Q: What does r2SCAN-D4//ωB97X-D3(BJ) give for the gas-phase ligand exchange BBr3 + Al(N(CH3)2)3 → BBr2N(CH3)2 + Al(N(CH3)2)2Br (remark: not checked against measurements)?
A: The singlet TS enthalpy at 298 K with respect to the isolated reactants (step 2 of 2) is -172.7 kJ/mol.

Q: What does r2SCAN+rVV10 give for the hydroxylated MgO(111) surface (13.1 bridging OH per nm²) after adsorption of 4.4 HCl per nm² (surface area of 0.92 nm² per cell) (remark: a rebuilt layer, which a real surface needn't reach)?
A: The E$_{VBM}$ − E$_{vac}$ for the upper half of the slab is -7.17 eV.

Q: What does r2SCAN+rVV10 give for an S vacancy with added 2 H near the interface of amorphous HfO2 on monolayer WS2 (1.5 Å into the monolayer WS2 from interface 1) (remark: one site in one model; not checked against measurements)?
A: The binding energy (positive if bound) relative to 2 separate atoms of interstitial H 0.4 Å into the monolayer WS2 (Fermi level at the CBM of monolayer WS2) is 0.44 eV.

Q: What does harmonic transition-state theory on rev-vdW-DF2 give for *SiHF$_2$ → *SiF$_2$ + *H over Rh(100) (remark: this method missed its lab check on barriers; no saddle was found on the path)?
A: The log10(k$_f$/s⁻¹) at 200 °C is 13.0, the log10(k$_f$/s⁻¹) at 300 °C is 13.1, the log10(k$_f$/s⁻¹) at 400 °C is 13.1 and the log₁₀(k_−1/s⁻¹), reverse step, per site with θ = 1 for each reacting adsorbate, T = 300 °C is 3.5.

Q: What does r2SCAN-D4//ωB97X-D3(BJ) give for the complex of RuH$_2$F$_3$ with BH$_2$F formed when RuHF$_4$ and BH$_3$ exchange ligands in the gas phase (quartet PES) (remark: not checked against measurements)?
A: The H − H(separated reactants) at 298 K is -57.5 kJ/mol.

Q: What does DFT (PBEsol) give for the band of the antisymmetric deformation of CH3 bonded to N (mixed with the antisymmetric deformation of CH3 bonded to C; scissor of CH2 bonded to C and N; 5 modes per cell) at the reacting site before the step O-H* + (O)2Hf(NEtMe)2* → (O)3Hf(NEtMe)* + HNEtMe (earlier: Hf(NEtMe)4 binds at O-H and loses NEtMe as HNEtMe, then the grafted group loses NEtMe as HNEtMe to another O-H) on amorphous SiO$_2$ with 4.1 OH/nm² (in-plane cell area of 1.5 nm²) (remark: such values missed their lab check in r2SCAN+rVV10; one small patch, and a learned potential made the glass)?
A: The intensity-weighted ⟨ν̃_harm⟩ is 1417 cm⁻¹.

Task: estimate the r2SCAN+rVV10 result for α-In$_2$Se$_3$-prototype Al$_2$Se$_3$ bilayer (top layer fourfold side up, bottom layer fourfold side down) sliding from AbBcA BaCcB to AbBcA CbAaC (stacking order: bottom → top, anions: uppercase) (remark: not checked against measurements).
Answer: a (fixed at the monolayer value) 3.748 angstrom, magnitude of the dipole-induced potential step across an isolated α-In$_2$Se$_3$-type Al$_2$Se$_3$ layer on this lattice 1.949 V, change in the electrostatic potential jump, upper minus lower vacuum -33.1 mV, switchable out-of-plane polarization P_2D (half the absolute change in dipole per area) 0.147 pC/m, interlayer E$_{bind}$ 15.60 meV Å⁻² and maximum interlayer shear stress 262 MPa

Q: What does a mean-field microkinetic model on optB88-vdW//rev-vdW-DF2 (worse than guessing on published processes) give for plasma-free ALD of HfSi on the Si-terminated (210) face of HfSi (axes ordered b < c < a) with alternating Hf(N(CH$_3$)$_2$)4 and Si$_2$H$_6$ pulses, Hf(N(CH$_3$)$_2$)4 first (doses: 10 Pa for 2 s then 100 Pa for 10 s, with 5 s purges) (remark: this model missed its lab check; growth from the precursor alone may be false; the model has no sink for the precursor's carbon, so any that stays limits growth; saturation is unsure, as dense layers rebuild the surface; no growth of HfSi, with solid C favoured; that may be false, as this functional puts deposition too far uphill; the precursor alone deposits more if its residues can form a compound)?
A: The net GPC (Hf, 400 °C) is 0.00 atoms/nm² and the net GPC (Si, 400 °C) is 0.00 atoms/nm².

Task: estimate the r2SCAN+rVV10 result for polar orthorhombic (Pca21) Hf0.5Zr0.5O2 with Gd on 6.25% of the cation sites, Ti on 3.12% of the cation sites and compensating vacancies on 1.56% of the O sites (stress-free, one quasi-random Zr15Hf14Gd2TiO63 cell).
Answer: average bond length l$_{av}$ of Ti 1.988 angstrom

Q: What does RPBE//r2SCAN+rVV10 give for the reaction HfH3* + F* → Hf vacancy + HfH3F(g) at a top Hf atom (originally bonded to 6 F) on amorphous HfOF2 (1.39 nm² cell) (remark: not checked against measurements; one site of one small amorphous model)?
A: The desorption energy of the etching product is 1.90 eV.

Q: What does optB88-vdW on rev-vdW-DF2 geometries give for an ordered monolayer of the sulfonic acid C6H6O3S (R-SO3H → RSO3* + ½ H2, R = phenyl) on bare Au(111) (4.58 molecules per nm², 2 per cell) (remark: not checked against measurements; without the herringbone reconstruction)?
A: The grafting energy per molecule from the vapour onto the ungrafted surface (favourable when negative) is -0.75 eV.

Q: What does HSE06 hybrid DFT give for Fe on Ga's site next to Li on Ga's site in β-Ga2O3 in C2/m (charge -2, spin 5/2, on the Ga site with 6 O at a mean 2.00 Å and the Ga site with 6 O at a mean 2.00 Å, about C1 symmetry, nucleus: Li with 6 O at 1.98 to 2.28 Å, part of the defect, 2.96 Å from the atom with the most spin)?
A: The contact hyperfine coupling to the lithium-7 nucleus is 0.32 MHz, the ⁷Li dipolar hyperfine coupling T (A∥ = a$_{iso}$ + 2T) is 1.09 MHz, the ⁷Li quadrupole coupling constant (QCC) is 0.07 MHz and the spin-up minus spin-down electron count in the atom's Voronoi cell is 0.001 electrons.

Q: What does DD-r2SCAN give for Zn on Ga's site next to interstitial H in CuAu-I ordered InGaAs2 in P-4m2 (an ordered alloy, in its lowest form at each charge) (remark: not checked against measurements)?
A: The minimum principal component of the elastic dipole tensor for q = 0 (positive = expansive) is 3.4 eV, the intermediate principal elastic dipole component, charge 0 (sign convention: positive = expansive) is 3.5 eV and the elastic dipole tensor, max. principal value (q = 0, > 0 for expansion) is 6.6 eV.

Q: What does rev-vdW-DF2 give for CO adsorbed on Mo(110) precovered with 10.7 F per nm² (1.12 nm² cell) (remark: the layer rearranges into a higher form than its reference, and a lower one may exist; the layer has a lower arrangement that the search missed)?
A: The minimum adsorbate–surface C–Mo distance is 2.03 angstrom and the carbon–oxygen bond length in the adsorbate is 1.16 angstrom.

Q: What does PBEsol at r2SCAN's lattice give for a Sn atom occupying a Ga lattice site adjacent to a Be atom occupying a Ga lattice site (Sn$_\text{Ga}$–Be$_\text{Ga}$) in gallium(III) arsenide (charge 0, Cs symmetry, local vibrational mode: the 3rd highest of 3)?
A: The harmonic mode frequency ω (64-site supercell, Brillouin zone sampled at one point) is 452 cm⁻¹.

Q: What does r2SCAN with half a core hole give for an O atom (neighbours Zn at 1.95 Å (which has 4 O), Zn at 1.96 Å (4 O), Zn at 2.06 Å (4 O), Zn at 2.10 Å (4 O)) in non-crystalline In-Zn oxide of metal composition In:Zn = 1:5 (defect-free, melt-quenched sample 2, broadened by 1 eV, energy scale aligned to the experimental peak of ZnO) (remark: such values missed their lab check; a learned potential made the glass)?
A: The O K-edge absorption onset at a cross section of 0.25 Mb is 531.97 eV, the intensity-weighted mean energy of the O K-edge absorption (528–548 eV) is 538.54 eV, the position of the 1st of 3 absorption peaks at the O K edge is 534.5 eV, the position of the 2nd of 3 oxygen K-edge absorption peaks is 536.9 eV and the photon energy at the 3rd of 3 O K-edge absorption maxima is 543.4 eV.